Q: What does PBEsol give for In7As4Sb3 in R3, #146?
A: The elastic constant C33 is 90.88 GPa, the elastic constant C44 is 20.49 GPa, the Poisson's ratio (Hill average) is 0.297 and the Vickers hardness (empirical estimate) is 3.510 GPa.

Task: estimate the PBEsol result for WPd7 in I4/mmm, #139.
Answer: elastic constant C33 293.9 GPa, elastic constant C44 108.1 GPa and Poisson's ratio (Hill average) 0.326

Task: estimate the PBEsol result for Ga3NPSb in P3m1, #156.
Answer: elastic constant C33 154.8 GPa, elastic constant C44 30.13 GPa, Poisson's ratio (Hill average) 0.314, longitudinal speed of sound in a polycrystal 4.721 km/s, transverse speed of sound in a polycrystal 2.456 km/s and elastic Debye temperature 303.8 K

Q: What does PBEsol give for Sc3ZnAl3Ge2 in P-62m, #189?
A: The elastic constant C33 is 166.4 GPa, the elastic constant C44 is 70.90 GPa, the Poisson's ratio (Hill average) is 0.240, the longitudinal speed of sound in a polycrystal is 6.202 km/s, the transverse speed of sound in a polycrystal is 3.628 km/s and the elastic Debye temperature is 463.5 K.

Q: What does HSE06 give for ScTi2Ir9 in P4/mmm, #123?
A: The elastic constant C33 is 481.1 GPa, the elastic constant C44 is 236.0 GPa and the Poisson's ratio (Hill average) is 0.251.

Q: What does PBEsol give for BaPdTe in I4_1md, #109?
A: The elastic constant C33 is 118.0 GPa, the elastic constant C44 is 20.83 GPa, the Poisson's ratio (Hill average) is 0.318, the longitudinal speed of sound in a polycrystal is 3.589 km/s, the transverse speed of sound in a polycrystal is 1.854 km/s and the elastic Debye temperature is 202.7 K.

Task: estimate the PBEsol result for Ba4AgZn in P4/mmm, #123.
Answer: elastic constant C33 24.62 GPa, elastic constant C44 9.56 GPa and Poisson's ratio (Hill average) 0.235

Task: estimate the r2SCAN result for LiLuS2 in I41/amd.
Answer: elastic constant C33 82.78 GPa, elastic constant C44 39.58 GPa, Poisson's ratio (Hill average) 0.213, longitudinal speed of sound in a polycrystal 4.857 km/s, transverse speed of sound in a polycrystal 2.933 km/s and elastic Debye temperature 358.8 K